Calculated properties

According to vdW-DF2, NiAu2CuSn2 (space group Immm) (+0.75% uniaxial strain along [001]) has a density of states within about 0.2 eV of the Fermi level of 0.558 states/eV per atom.
According to TASK, BrClH₂Na₄O₂ (space group Pm) (-3% [010] uniaxial strain, lateral dimensions fixed) has a theoretical smallest direct gap of 6.682 eV.
At the PBEsol level, HfTiPd (space group P4/nmm) shows a formation energy of -0.48 eV per atom.
At the HSE06 level, Cd₄RhSc (space group F4̄3m) shows a density of 8.497 g/cm³, a mean distance to the nearest neighbour of 2.892 Å, a lattice constant a of 7.759 Å and a mean distance from Cd to its 6 nearest neighbours of 2.743 Å.